Computed values

Ge$_{6}$STe$_{5}$ in No. 1, $\mathrm{V_{Ge}}^{×}$ (site 6 of 6), 24-atom simulation cell
functional: DFT (PBEsol)
mean outward shift of the defect site's first shell of neighbours: -0.018 Å
largest shift of a host atom: 0.539 Å

ordered Cd0.8Mg0.2Se0.1S0.1Te0.8 in No. 1
functional: DFT (PBEsol)
energy of mixing from Cd4MgSTe4 and Cd4MgSeTe4 in the Cm structure: 0.092 meV/atom
hole mass (harmonic mean over directions): 0.196 m_e

Hf$_{4}$TaSe$_{10}$ in No. 2, $\mathrm{Nb_{Hf}}$ (site 1 of 2), 1 of 8 replaced
functional: vdW-DF-cx
remark: doubtful: it includes the strain energy of another functional's geometry
substitution energy: 1.8 eV

PtAu$_{5}$Zn$_{2}$ in No. 166, far configuration
functional: DFT (r2SCAN)
remark: doubtful
interaction energy of the pair (negative for attraction): -0.213 eV

β-cristobalite silica in No. 122, $\mathrm{Bi_{Si}}$, 12.5% Bi doping
functional: optB88-vdW
net spin moment of the cell: 1 μB
largest spin moment on one atom: 0.152 μB

CaGa$_{2}$SnO$_{6}$ in No. 148
functional: SevenNet-0 (machine-learned potential)
formation energy: -2.1 eV per atom

CaLa$_{2}$O$_{4}$ in No. 227, $\mathrm{N_{O}}$, 1 of 32 replaced
functional: hybrid DFT (HSE06)
remark: doubtful
calculated widest gap near the Fermi level: 2.265 eV

Fe$_{4}$PdNi$_{5}$ in No. 47
functional: PBEsol+DMFT
calculated band gap: 0.0 eV

InGa$_{2}$BAs$_{4}$ in No. 160, (11-20) surface, 5.9 Å thick film
functional: hybrid DFT (HSE06)
remark: doubtful: it includes the strain energy of another functional's geometry
surface energy: 0.4 J/m²

Cd2SSe in P3m1, neutral Se vacancy (site 1 of 2), 32-atom cell
functional: PBE0@PBE
calculated widest gap near the Fermi level: 2.200 eV
calculated gap between filled and empty levels: 2.200 eV

HfRuPdGa in No. 119, (100) surface, 6.3 Å thick film
functional: DFT (PBEsol)
density of states within about 0.2 eV of the Fermi level: 0.742 states/eV per atom

Cd3ZnSe3Te in Pmm2, neutral Cd vacancy (site 3 of 3), 32-atom cell, from the pure elements
functional: DFT (PBEsol)
formation energy: 3.1 eV